Calculated properties

* SnPb2TeO4Br2 (Amm2), +2.4% biaxial strain in the (100) plane: r2SCAN mean electron mass 0.36 electron masses
* BeHgZn8Se6Te4 (C2): r2SCAN mean electron mass 0.13 electron masses
* HfZrMo4O16 (C2): GLLB-SC mean electron mass 1.96 electron masses
* Sr2BiSbO6 (R-3), at 12 GPa: r2SCAN mean electron mass 0.81 electron masses
* C4H3RuO4P (Cc): rVV10 (remark: doubtful) mean electron mass 4.62 electron masses
* In3GaSe4 (P3m1), -2.4% [11-20] uniaxial strain: GLLB-SC mean electron mass 0.13 electron masses
* BaSr2CaTe4 (P2/m): MS-PBEl (remark: doubtful) mean electron mass 0.38 electron masses
* P4SeO7 (P-1): rev-vdW-DF2 mean electron mass 1.17 electron masses
* Li2HPSe4 (P1): r2SCAN mean electron mass 1.21 electron masses
* LaSn2BiO6 (R-3), +1.5% [11-20] uniaxial strain: optB88-vdW mean electron mass 0.72 electron masses
* InGaTa2O8 (Cm): r2SCAN (remark: doubtful) mean electron mass 2.58 electron masses
* MgPb3S4 (C2/m), +1% biaxial strain in the (001) plane: r2SCAN mean electron mass 0.27 electron masses